PBE+D3(BJ) run on CuO₆Sn₅ (space group #99), under 4 GPa pressure finished: density of states within about 0.4 eV of the Fermi energy = 0.152 states/eV per atom
LDA (VWN) run on MoS₃SeTa (space group #187) (remark: doubtful: the average over energy may be far from the value at the Fermi level itself, and can even change the other way) finished: density of states within about 0.4 eV of the Fermi energy = 0.344 states/eV per atom
r2SCAN+rVV10 run on IrPt₇Si₈ (space group #6) finished: density of states within about 0.4 eV of the Fermi energy = 0.221 states/eV per atom
DFT (LDA) run on As₃Fe₄Na₄P (space group #25) finished: density of states within about 0.4 eV of the Fermi energy = 0.536 states/eV per atom
DFT-r2SCAN run on RuCoNi2Si8 (space group Cm), +1% uniaxial strain along [100] finished: density of states within about 0.4 eV of the Fermi energy = 0.256 states/eV per atom
vdW-DF run on RuIrO4 (space group P21/c), -4.5% biaxial strain in the (001) plane finished: density of states within about 0.4 eV of the Fermi energy = 0.554 states/eV per atom
TPSS run on CN₅Nb₅Zr (space group #156), under 8 GPa pressure finished: density of states within about 0.4 eV of the Fermi energy = 0.394 states/eV per atom
DFT-r2SCAN run on BaPb₃ (space group #166) finished: density of states within about 0.4 eV of the Fermi energy = 0.479 states/eV per atom
optB88-vdW run on TaNb5N6 (space group C2/m), -1% biaxial strain in the (001) plane finished: density of states within about 0.4 eV of the Fermi energy = 0.374 states/eV per atom
DFT-PBE run on Fe₂RbS₃ (space group #63), -0.8% [100] uniaxial strain finished: density of states within about 0.4 eV of the Fermi energy = 0.632 states/eV per atom, DOS spin polarization near EF = -8.51 %, maximum spin magnetic moment on a single atom = 0.336 Bohr magnetons, ΔE vs. the undeformed cell = 0.124 meV atom⁻¹, uniaxial tensile stress (negative in compression) = -0.152 GPa
rev-vdW-DF2 run on CPbSnV (space group #156), lattice parameters set to PbSiCSn values finished: density of states within about 0.4 eV of the Fermi energy = 0.589 states/eV per atom
PBE+D3(BJ) run on ReSSe (space group #187) finished: density of states within about 0.4 eV of the Fermi energy = 0.728 states/eV per atom
DFT-PBE run on ζ-FeZn₁₃, [100], [010] shear strain component = +4.5% finished: density of states within about 0.4 eV of the Fermi energy = 0.298 states/eV per atom
rSCAN run on Ge₂SbV (space group #156) finished: density of states within about 0.4 eV of the Fermi energy = 0.586 states/eV per atom
DFT-PBEsol run on MoN₂Zr (space group #12), biaxial ε∥ = -1.6%, (001) plane (remark: doubtful: the average over energy may be far from the value at the Fermi level itself, and can even change the other way) finished: density of states within about 0.4 eV of the Fermi energy = 0.392 states/eV per atom
DFT-PBE run on Li₈O₆V (space group #148) (remark: doubtful: the average over energy may be far from the value at the Fermi level itself, and can even change the other way) finished: density of states within about 0.4 eV of the Fermi energy = 0.225 states/eV per atom
vdW-DF-cx run on Ni₃PtSi₄Ti₄ (space group #6), biaxial ε∥ = -1.2%, (001) plane (remark: doubtful: the average over energy may be far from the value at the Fermi level itself, and can even change the other way) finished: density of states within about 0.4 eV of the Fermi energy = 0.495 states/eV per atom
DFT-PBE run on ZrV5CN5 (space group P3m1) finished: density of states within about 0.4 eV of the Fermi energy = 0.460 states/eV per atom
GFN1-xTB (tight binding) run on Mo₂ReS₈Zr (space group #156) (remark: doubtful: it relaxed to a cell whose proportions differ from the given one's by over 8%) finished: density of states within about 0.4 eV of the Fermi energy = 0.260 states/eV per atom
optB88-vdW run on MoNbS₄ (space group #164), biaxial ε∥ = -1.6%, (0001) plane (remark: doubtful: the average over energy may be far from the value at the Fermi level itself, and can even change the other way) finished: density of states within about 0.4 eV of the Fermi energy = 0.353 states/eV per atom
rVV10 run on Pt₂S₂SeTe (space group #156) (remark: doubtful) finished: density of states within about 0.4 eV of the Fermi energy = 0.591 states/eV per atom
DFT-PBEsol run on CeCuGdO₄ (space group #63) finished: density of states within about 0.4 eV of the Fermi energy = 0.534 states/eV per atom, DOS spin polarization near EF = 58.66 %, maximum spin magnetic moment on a single atom = 6.786 Bohr magnetons
DFT-PBEsol run on V4Hf2C5 (space group R-3m), on the lattice of Al4Hf2C5 finished: density of states within about 0.4 eV of the Fermi energy = 0.496 states/eV per atom
PW91 run on SnTa₃Te₆ (space group #193) (remark: doubtful) finished: density of states within about 0.4 eV of the Fermi energy = 0.379 states/eV per atom
optB88-vdW run on Zr2Sn2SSe7 (space group Cm) (remark: doubtful) finished: density of states within about 0.4 eV of the Fermi energy = 0.253 states/eV per atom
TPSS run on ordered Hf₀.₅Ti₀.₅N (space group #12), ordered, space group R3̄m finished: density of states within about 0.4 eV of the Fermi energy = 0.396 states/eV per atom
DFT-r2SCAN run on MoO₈V₃ (space group #12), biaxial ε∥ = +0.75%, (001) plane finished: density of states within about 0.4 eV of the Fermi energy = 0.418 states/eV per atom, DOS spin polarization near EF = 94.98 %, maximum spin magnetic moment on a single atom = 1.218 Bohr magnetons, ΔE vs. the undeformed cell = 1.035 meV atom⁻¹, average in-plane stress (tensile positive) = 2.238 GPa
DFT (LDA) run on Co₃NiSi₈ (space group #47), +3% axial strain along [001] at fixed cross-section finished: density of states within about 0.4 eV of the Fermi energy = 0.303 states/eV per atom
DFT-r2SCAN run on CMo₄N₃Ti₈ (space group #164), under 12 GPa pressure finished: density of states within about 0.4 eV of the Fermi energy = 0.782 states/eV per atom
AM05 run on Ni3O4 (space group Fd-3m) (remark: doubtful) finished: density of states within about 0.4 eV of the Fermi energy = 0.565 states/eV per atom, DOS spin polarization near EF = -46.68 %, maximum spin magnetic moment on a single atom = 0.818 Bohr magnetons
DFT-PBEsol run on FeGeSn (space group #46), antiferromagnetic order between adjacent (110) planes finished: density of states within about 0.4 eV of the Fermi energy = 0.830 states/eV per atom, maximum spin magnetic moment on a single atom = 1.425 Bohr magnetons
DFT (LDA) run on MoNb₂S₈W (space group #25), +2% [100] uniaxial strain (remark: doubtful) finished: density of states within about 0.4 eV of the Fermi energy = 0.441 states/eV per atom